CrNi7 [P4/mmm], molybdenum substituting for chromium (Mo_Cr), substituted fraction x = 1/4; DFT-PBEsol (remark: doubtful); substitution energy E_sub: -0.32 eV
La4YCu5 [P4/mmm], K substituting for La (14-fold site), 12.5% K; DFT (LDA); DOS within ~0.4 eV of EF: 0.920 states/eV per atom
InAl2N3 [Imm2], neutral hydrogen at an interstitial site (H_i), 54-atom supercell, elemental reference states; DFT (LDA) (remark: doubtful: it includes the strain energy of another functional's geometry); energy of formation: 1.47 eV
In6SnP4As2Sb [C2], large pair separation; DFT-r2SCAN; unit-cell parameter a: 6.123 angstrom; cell parameter along the b axis: 42.29 angstrom; unit cell dimension c: 6.122 angstrom; shortest Sn–Sn distance: 7.378 angstrom
TiIrGe [P-62c], lead substituting for germanium (Pb_Ge), substituted fraction x = 1/12; DFT-r2SCAN; substitution energy E_sub: 1.62 eV
WSTe [P63mc], free-standing 2D crystal, number of layers: 2; rev-vdW-DF2 (remark: doubtful); electron affinity: 3.27 eV
Li2TiN2(11-20) [P-3m1], 9.1 Å slab; DFT-HSE06; ionization energy: 4.24 eV
Pt5AgZn6(010) [Cmmm], 18.0 Å slab; DFT-r2SCAN; mean nearest-neighbour distance: 2.644 angstrom; film thickness (nucleus to nucleus): 16.42 angstrom; separation of the closest pair of atoms: 2.581 angstrom